{"compound": "ligand dissociation step AlH2(acac)(ad) → AlH2(ad) + acac(ad) on the Al/Ni-terminated (110) face of NiAl", "system": "acac: acetylacetonate", "method": "rev-vdW-DF2", "remark": "this method missed its lab check", "E_TS − E_IS, with the adsorbed reactant as initial state [eV]": 1.41, "TS energy vs. gas-phase reactant [eV]": -0.53}
{"compound": "thermal ALD of Al3Sc on Al/Sc-terminated Al3Sc(111) from Sc(MeCp)3, then Al(CH3)2Cl, then H2", "system": "doses: 10 Pa for 2 s then 100 Pa for 10 s then 100 Pa for 10 s, with 5 s purges", "method": "a mean-field microkinetic model on rev-vdW-DF2 (worse than guessing on published processes)", "remark": "this model missed its lab check; growth from the precursor alone may be false; the precursor already loosens a ligand as it lands; the model has no sink for the precursor's carbon, so any that stays limits growth; no growth of Al3Sc, with solid Al4C3 favoured; that may be false, as this functional puts deposition too far uphill", "net growth per cycle (GPC) of Al at 100 °C [atoms/nm²]": 0.00, "net growth per cycle (GPC) of Sc at 100 °C [atoms/nm²]": 0.00}
{"compound": "NH2/H-terminated Si(100)-(2×1) (one of each per dimer, all NH2 on the same side of the dimer row)", "system": "O atom (bonded to 2 Si of the surface) of reacted MoO2Cl2 (split into Cl2MoO (on N) and O (on Si)), surface coverage 0.85 nm⁻²", "method": "r2SCAN+rVV10", "remark": "other products may be lower", "d_min(O_ads–Si_surf) [angstrom]": 1.66, "distance from O to the farthest surface Si atom bonded to it [angstrom]": 1.67, "z coordinate relative to the highest non-hydrogen atom of the slab without adsorbate [angstrom]": -1.1}
{"compound": "SiMe3(OH) adsorbed on bare Ir(111)", "system": "molecular adsorbate, areal density 0.98 nm⁻²", "method": "r2SCAN+rVV10", "remark": "this method missed its lab check", "adsorption energy E_ads (negative = exothermic) [eV]": -1.01}
{"compound": "amorphous In-Ga oxide (In:Ga = 2:1)", "system": "O atom (bonded to 3 In and 1 Ga; 3.91 Å from the defect) at interstitial H (charge -1; as H on metal; nearest metals In at 1.8 Å, In at 2.2 Å, In at 2.5 Å, In at 3.0 Å and In at 3.2 Å)", "method": "r²SCAN", "remark": "such values missed their lab check; a learned potential made the glass; usually not the lowest form at this charge; includes a lasting rearrangement of the glass", "¹⁷O NMR quadrupolar coupling parameter C_Q [MHz]": 3.11, "quadrupolar asymmetry parameter η_Q": 0.78}
{"compound": "t-phase ZrO2 (P42/nmc) with 6.25% Y (cation-site basis) and 1.56% compensating O vacancies (O-site basis)", "system": "epitaxial constraint: polar phase (001), biaxial strain 0%, orientation of lowest energy for this phase, 1 SQS, Zr30Y2O63", "method": "r²SCAN", "remark": "the same calculation in r2SCAN+rVV10 missed its lab check", "energy relative to the polar orthorhombic Pca2_1 film [meV per formula unit]": 12.5}
{"compound": "cubic Al (aluminum)", "space_group": "Fm-3m", "system": "decohesion at a (111) layer of osmium atoms substituting for aluminum, 3.63 Os atoms/nm² (1 per 4 primitive surface cells), charge-neutral supercell, cleaved between atomic layers 2.30 Å apart", "method": "RPBE on rescaled r2SCAN geometries", "remark": "not checked against measurements", "ideal work of separation to form two relaxed surfaces [J/m^2]": 1.773}
{"compound": "the gas-phase ion-pair formation e⁻ + MnCp2 → MnCp⁺ + Cp⁻ + e⁻", "method": "B2GP-PLYP-D3(BJ)//ωB97X-D3(BJ)", "remark": "not checked against measurements; a ground state's spin is unsure", "thermochemical threshold at 0 K [eV]": 7.69}